crystal  symmetry  case  method  remark  result
BaSc3Al8  P3m1  -  GGA-PBEsol  -  electronic density of states near the Fermi level (within about 0.4 eV) 0.591 states/eV per atom; Voigt–Reuss–Hill shear modulus 42.67 GPa; Hill Young's modulus EH 106.8 GPa; elastic stiffness coefficient c11 139.4 GPa; elastic stiffness coefficient c12 35.87 GPa; elastic stiffness coefficient c13 53.88 GPa
ordered Hf0.5Zr0.5O2  Pc  ε_biax = +1% in the (001) plane  GGA-PBEsol  without LO-TO splitting  ω_max(Γ) 707 cm-1
ScTiSnN  P-3m1  -  r²SCAN+SOC  -  electronic density of states near the Fermi level (within about 0.2 eV) 0.471 states/eV per atom
MgIn2Se2Te2  C2  -  AM05  -  reciprocal of the direction-averaged inverse hole effective mass 0.261 m_e
CaZnGa2Al  I-4m2  +1.5% biaxial strain in the (001) plane  r²SCAN+SOC  -  calculated band-gap energy 0.00 eV
BiGaO2S  P4mm  -  GGA-PBEsol  -  average electron effective mass 0.29 m_e
GaPOS3  P1  uniaxial [001] strain of -1.2%  HSE06  -  calculated band-gap energy 4.14 eV
Cs2Pd2PtSe4  Fmmm  ε_biax = -1.5% in the (010) plane  MACE-MPA-0 (machine-learned potential)  -  elastic strain energy 1.110 meV/atom; mean in-plane stress (negative in compression) -0.394 GPa
Mg2YFe2  I4/mmm  -  LAK  -  net spin moment 0.87 μB/atom
RbGaPH  P3m1  -  GGA-PBEsol  -  compression modulus 39 GPa
Zr2PdAu  P4/mmm  -  EAM (force field)  -  volume 20.4 Å^3/atom
Sr3AlPO3  P63/mmc  -  BLYP+D3(BJ)  doubtful: it includes the strain energy of another functional's geometry  ΔEf -2.58 eV atom⁻¹
ScRhTe  F-43m  +1.5% biaxial strain in the (001) plane  r²SCAN  -  volume 20.9 Å^3/atom
CdGa2O4 (cadmium gallium oxide)  Imma  -  MACE-MPA-0 (machine-learned potential)  -  volume 11.9 Å^3/atom
Mn2Au3Cu  P4/mmm  -  r²SCAN  -  electronic density of states near the Fermi level (within about 0.4 eV) 0.400 states/eV per atom; maximum phonon frequency at Γ (simulation cell) 198.6 cm-1; maximum site-projected spin moment 4.295 Bohr magnetons
Ti4Cr  I4/m  ε_biax = +1.5% in the (001) plane  HSE06  without LO-TO splitting  ω_max(Γ) 298 cm-1
Li2GaO2F  P-3m1  -  TASK  -  average electron effective mass 0.60 m_e
ordered Ta0.5Nb0.5As0.5Sb0.5  Pmm2  -  GGA-PBEsol  -  ΔEf -0.36 eV atom⁻¹
Lu3Zn2Ga  P4/mmm  -  PET-OMat-S (machine-learned potential)  -  volume 21.3 Å^3/atom
RuPSe  P21/c  ε_biax = +1.5% in the (001) plane  r²SCAN  -  volume 16.8 Å^3/atom
SrMnIrAs2  F222  -  SevenNet-0 (machine-learned potential)  -  volume 20.2 Å^3/atom
CrSe2  P-3m1  -  rVV10  without LO-TO splitting  ω_max(Γ) 245 cm-1
ZnAt2  P42/nmc  -  LDA  -  compression modulus 18 GPa
RbMgSbCl6  P312  -  PET-OMAD-S (machine-learned potential)  -  Voigt–Reuss–Hill shear modulus 5.60 GPa; Hill Young's modulus EH 14.99 GPa; elastic stiffness coefficient c11 29.94 GPa; elastic stiffness coefficient c12 17.79 GPa; elastic stiffness coefficient c13 10.75 GPa; elastic stiffness coefficient c33 14.66 GPa